First-principles data

a-InGaZnO$_4$ cooled at a rate of 270 × 10¹² K/s, O atom (neighbours Ga at 1.89 Å (which has 4 O), Ga at 1.92 Å (4 O), In at 2.37 Å (6 O), In at 2.38 Å (4 O); 2.63 Å from the defect) at an O vacancy (charge +1; the missing O was bonded to 2 In and 1 Ga; nearest metals In at 2.0 Å, In at 2.1 Å, Ga at 2.3 Å, Ga at 3.5 Å and In at 3.8 Å) / LAK on r²SCAN geometries (remark: a learned potential made the glass; this form is never the stable one in HSE06) / N$_s$↑ − N$_s$↓ in the atom's PAW sphere 0.007 electrons / on-site p spin magnetisation within the PAW radius 0.053 electrons